Computed values

oxygen on a monolayer of Zn on Ru(0001) by PET-MAD (a learned potential) => O chemisorption energy at 1/4 ML -3.14 eV, ΔE_ads(O, 1/4 → 1/2 ML) -2.65 eV, oxygen adsorption energy for the coverage step from 1/2 to 1 ML -0.366 eV, perpendicular O vibrational frequency at 1/4 ML 416 cm⁻¹
chlorine-substituted Σ5(310) grain boundary in tungsten (roomy site) by PET-MAD (a learned potential) => per-defect segregation energy -3.48 eV, grain boundary energy per unit area -1.36 J/m2, excess volume per unit grain boundary area 1.10 angstrom
silicon-substituted Σ5(310) grain boundary in tungsten (roomy site) by r²SCAN (on a learned potential's structure) => resistance-area product 2.217 fΩ m²
B for Si in plane 3 (site 1, with 4 Si as neighbours) at a contact of amorphous Ti0.50Si0.50 on Si, wide sample 1 by a tunnelling model on HSE06+SOC => log10(ρc [Ω·cm²]) -8.39